Computed values

crystal  case  theory  remark  result
amorphous In2O3  defect-free  HSE06 on r²SCAN geometries  such values missed their lab check; a learned potential made the glass  mean size of the quadrupole coupling C_Q of ¹⁷O (mean over 7 quenched samples) 3.26 MHz; mean size of the quadrupole coupling C_Q of ¹⁷O (lowest of 7 quenched samples) 3.09 MHz; mean size of the quadrupole coupling C_Q of ¹⁷O (highest of 7 quenched samples) 3.51 MHz; scatter (1σ) of the mean size of the quadrupole coupling C_Q of ¹⁷O (over 7 quenched samples) 0.15 MHz
indium gallium oxide (amorphous, 2 In per 1 Ga)  108 O atoms, defect-free, quenched sample 4  r2SCAN  such values missed their lab check; a learned potential made the glass  mean size of the quadrupole coupling C_Q of ¹⁷O (over all) 3.38 MHz; mean size of the quadrupole coupling C_Q of ¹⁷O (over the 43 bonded to 3 metals) 4.58 MHz; mean size of the quadrupole coupling C_Q of ¹⁷O (over the 65 bonded to 4 metals) 2.59 MHz